compound, space group, method, ΔE(VB1–VB2) [eV]
NaLiSi2O5·2H2O, "C2/c, no. 15", DFT-r2SCAN, 0.03
CdInICl2, P21/m, r2SCAN+rVV10, 0.02
Cs3Cd2SnF9, "P-3m1, no. 164", DFT-r2SCAN, 2.64
LiSi2N3, Cmc21, DFT-r2SCAN, 0.00
RbB3N2H12, P21/c, DFT-r2SCAN, 0.00
CsTlHg2Se4, "I222, no. 23", r2SCAN+rVV10, 0.02
HfZr2Ni4Bi2Sb2, "I-42m, no. 121", DFT-r2SCAN, 0.27
TlIn2AcBr6, "R3, no. 146", r2SCAN+rVV10, 0.20
Zr2ON2, Cm, DFT-r2SCAN, 0.04
La3PO3, "C2/m, no. 12", DFT-r2SCAN, 0.04
CsLi6BiO6, "R-3m, no. 166", DFT-r2SCAN, 0.12
TlLaIn2Cl6, "R3, no. 146", r2SCAN+rVV10, 0.25
GeClF, P1, r2SCAN+rVV10, 0.24
BaInF5, "C2/c, no. 15", DFT-r2SCAN, 0.04
Ag2SnF6, "P2_1/c, no. 14", DFT-r2SCAN, 0.00
YbMgH4, "Cmc2_1, no. 36", DFT-r2SCAN, 0.02